Simulation summary

Compound & System & Method & Remark & Result \\
\hline
monoclinic hafnium oxide & Hf-site Cd, charge -1, spin 1/2, about C1 symmetry, nucleus: Hf with 7 O at 2.04 to 2.25 Å, 2.13 Å from the atom with the most spin & PBEsol on HSE06 geometries & this charge is never the stable one; the isotropic part lacks core polarization & isotropic component of the ¹⁷⁷Hf hyperfine tensor -14.0 MHz; dipolar ¹⁷⁷Hf hyperfine coupling constant T (A∥ = a$_{iso}$ + 2T) -0.52 MHz \\
α-quartz SiO2(10-10) with 7.6 vicinal silanols per nm², after adsorbing 3.1 HCl per nm² & removal of one surface atom as H2O(g), surface area of 1.31 nm² per cell & rev-vdW-DF2//r2SCAN+rVV10 & not checked against measurements; an upper bound & energy of removal at the most favourable site found, using surface ligands where any are needed 0.93 eV \\